Computed values

Formula; Space group; Theory; Cell volume per atom [A^3/atom]
RbSn3VO9; P-6c2; PBE+U; 18